Computed values

According to r2SCAN+rVV10, a surface Ru atom (bonded to 6 Al and 4 Ru, and to Br of the adsorbate; 0.1 Å above the adsorbate-free surface's top heavy atom; one of 4 alike) beside reacted Br2 (split into 2 × Br (on Ru)) on clean RuAl(110) surface (coverage 1.00 per nm²) (remark: other products may be lower) has a minimum Ru–Al bond length of 2.57 Å, a d$_{max}$(Ru–Al) of 2.66 Å, a smallest bond length d(Ru–Ru) of 2.95 Å, a largest bond length d(Ru–Ru) of 3.05 Å and a substrate–adsorbate bond distance d(Ru–Br) of 2.55 Å.
At the r2SCAN + T-matrix and Boltzmann transport level, a Ga substitutional in Si-I (charge -1, no free-carrier scattering, 1e20 defects/cm³) (remark: this method missed its lab check on dopants that give free carriers) shows a reduction in lattice thermal conductivity at room temperature of 41 % and an extra thermal resistivity at room temperature of 4.3 m K/kW.